When Co2FeAl (110) [Fm-3m] deposited on PrCd (110) [Pm-3m], lattice match 4 is calculated with r²SCAN+rVV10, the work of interfacial separation is 2.84 J m⁻², the minimum atom–atom distance between film and substrate is 2.71 Å and the contact potential difference Φ(film) − Φ(substrate) is 1.45 eV. When P-3m1 MgI2(0001) on R-3m Sr3V2O8(0001) is calculated with r²SCAN+rVV10, the work of interfacial separation is 0.239 J m⁻², the minimum atom–atom distance between film and substrate is 3.46 Å and the interfacial dipole is 0.146 eV. We ran r²SCAN+rVV10 on Cr (100) [Im-3m] deposited on Gd2O3 (110) [Ia-3] (remark: this method failed a lab check: work of separation) and found that its work of interfacial separation is 1.49 J m⁻². When SnSe (010) [Cmcm] deposited on XeF2 (101) [I4/mmm], lattice match 2 is calculated with r²SCAN+rVV10, the work of interfacial separation is 2.31 J m⁻², the minimum atom–atom distance between film and substrate is 2.04 Å and the interfacial dipole is -2.12 eV. When FeAs2 (010) [Pnnm] deposited on ZnO (11-20) [P6_3mc] is calculated with r²SCAN+rVV10, the work of interfacial separation is 0.989 J m⁻², the minimum atom–atom distance between film and substrate is 1.81 Å and the interfacial dipole is 0.340 eV. We ran r²SCAN+rVV10 on P21/c La2SiO5(10-1) on I4/mmm K2HgO2(101), fit 2 and found that its work of interfacial separation is 0.694 J m⁻², its minimum atom–atom distance between film and substrate is 2.37 Å and its interfacial dipole is 2.34 eV. When PtSe2 (0001) [P-3m1] deposited on Ba2ZnO3 (001) [C2/c] is calculated with r²SCAN+rVV10 (remark: this method failed a lab check: work of separation), the work of interfacial separation is 0.445 J m⁻². We ran r²SCAN+rVV10 on Fm-3m LiBr(110) on P212121 Ag2GeO3(001) and found that its work of interfacial separation is 1.12 J m⁻², its minimum atom–atom distance between film and substrate is 1.82 Å and its interfacial dipole is -0.812 eV. When Sn (100) [I4_1/amd] deposited on Sc5Ge3 (10-10) [P6_3/mcm] is calculated with r²SCAN+rVV10, the work of interfacial separation is 2.05 J m⁻², the minimum atom–atom distance between film and substrate is 2.93 Å and the contact potential difference Φ(film) − Φ(substrate) is 0.968 eV. We ran r²SCAN+rVV10 on SrSb2O6 (11-20) [P-31m] deposited on FeSe2 (010) [Pnnm] and found that its work of interfacial separation is 0.919 J m⁻², its minimum atom–atom distance between film and substrate is 1.93 Å and its interfacial dipole is -0.163 eV. We ran r²SCAN+rVV10 on Co2MnSn (100) [Fm-3m] deposited on AlAs (100) [F-43m], lattice match 2 (remark: this method failed a lab check: work of separation) and found that its work of interfacial separation is 3.00 J m⁻². When Hf2N2S (01-11) [P-3m1] deposited on Lu2WO6 (001) [P2/c] is calculated with r²SCAN+rVV10, the work of interfacial separation is 1.99 J m⁻², the minimum atom–atom distance between film and substrate is 1.91 Å and the interfacial dipole is 0.759 eV.